Simulation summary

When PtSi2S6 [P-31m] is calculated with r2SCAN+rVV10, the G is 33 GPa and the modulus of elasticity in tension is 81 GPa.
When GdYH2O2 [#122] is calculated with r2SCAN, the calculated VBM–CBM gap is 3.79 eV.
When CsTlCdTe3 [#9] is calculated with r2SCAN+rVV10, the magnetic moment per atom is 0.00 Bohr magnetons per atom.
When Sc2Nb4C3N3 [#164] is calculated with r2SCAN, the density ρ is 6.68 g/cm³, the ΔE vs. competing phases is 36 meV per atom, the cohesive energy is 7.19 eV atom⁻¹ and the total density of states (TDOS) at EF is 0.29 per eV per atom.
When Ta5Be12Bi28 [#156] is calculated with r2SCAN, the density ρ is 9.50 g/cm³, the ΔE vs. competing phases is 109 meV per atom, the cohesive energy is 3.30 eV atom⁻¹ and the total density of states (TDOS) at EF is 0.33 per eV per atom.
We ran r2SCAN on Cu2ZnSiSe2S2 [#5] and found that its density ρ is 4.73 g/cm³, its ΔE vs. competing phases is 10 meV per atom and its cohesive energy is 3.69 eV atom⁻¹.
We ran r2SCAN, harmonic on Mg3Al2Si3O12 [Ia-3d] and found that its min ω_opt(Γ) (r2SCAN, < 0 if imaginary) is 120 cm-1, its largest vibrational wavenumber at the Brillouin-zone centre (r2SCAN, LO shift omitted) is 1068 cm-1, its lowest wavenumber of the cell-doubling phonons calculated with r2SCAN (negative if imaginary) is 119 cm-1, its r²SCAN minimum phonon frequency (negative if imaginary, otherwise set to 0) is 0 cm-1, its max. phonon freq. (r2SCAN) is 1069 cm-1 and its r²SCAN mean phonon frequency is 484 cm-1.
When GaAlGe2Si4Te2 [#160] is calculated with r2SCANh, the calculated VBM–CBM gap is 1.36 eV.